Simulation summary

formula	symmetry	case	theory	result
cubic Ra2ScSbO6	Fm-3m	-	HSE06+BSE	binding energy of the lowest zero-momentum exciton 0.466 eV; index of refraction at 589 nm (excitons included) 2.176
rhombohedral KLiTa2O6	R3	-	HSE06+BSE	binding energy of the lowest zero-momentum exciton 0.607 eV; index of refraction at 589 nm (excitons included) 2.231
trigonal GaAlSeS	P-3m1	2D sheet, layer number N = 1	HSE06+BSE	binding energy of the lowest zero-momentum exciton 0.751 eV; optical gap (lowest bright exciton) 2.704 eV
CoSBr	C2/m	sheet, 1 layer	HSE06+BSE	binding energy of the lowest zero-momentum exciton 0.684 eV; optical gap (lowest bright exciton) 1.885 eV
hexagonal titanium orthosilicate	P6_3mc	-	G0W0+BSE	binding energy of the lowest zero-momentum exciton 2.111 eV; optical gap (lowest bright exciton) 5.859 eV; index of refraction at 589 nm (excitons included) 1.603
Ti3SiO8	P3m1	-	G0W0+BSE	binding energy of the lowest zero-momentum exciton 1.254 eV; optical gap (lowest bright exciton) 5.500 eV; index of refraction at 589 nm (excitons included) 1.691
tetragonal ZrTiGe2O8	I-4	-	HSE06+BSE	binding energy of the lowest zero-momentum exciton 0.649 eV; optical gap (lowest bright exciton) 3.780 eV; index of refraction at 589 nm (excitons included) 2.372
orthorhombic CsZnTlF4	Fmm2	-	HSE06+BSE	binding energy of the lowest zero-momentum exciton 0.907 eV; index of refraction at 589 nm (excitons included) 1.808
monoclinic ordered GeS0.5Te0.5(0 1 0) slab	P2_1/m	4.0 Å thin film	HSE06+BSE	binding energy of the lowest zero-momentum exciton 0.488 eV
trigonal ScInW2O8	P-3m1	-	HSE06+BSE	binding energy of the lowest zero-momentum exciton 1.094 eV; optical gap (lowest bright exciton) 4.005 eV; R(589 nm) 11.32 %; index of refraction at 589 nm 2.014
orthorhombic Ba2PbF6	Immm	-	HSE06+BSE	binding energy of the lowest zero-momentum exciton 1.470 eV; optical gap (lowest bright exciton) 5.208 eV; index of refraction at 589 nm (excitons included) 1.724